First-principles data

crystal	space group	case	theory	remark	net spin moment of the cell [μB]	largest spin moment on one atom [μB]
ZnTe	F-43m	neutral Zn vacancy, 32-atom cell	revPBE	doubtful: the moment doesn't fit the electron count, so bands are partly filled on this k-mesh	0.859	0.112